crystal, symmetry, method, result
ordered Hf0.5Zr0.5Ni5, "Pmmm, No. 47", r²SCAN, quadrupole coupling size (Zr) 41.4 MHz; highest NQR line (Zr) 12.4 MHz
Mn3TlO8, "C2/m, No. 12", r2SCAN+U, states at Fermi level with spin-orbit coupling 0.26 per eV per atom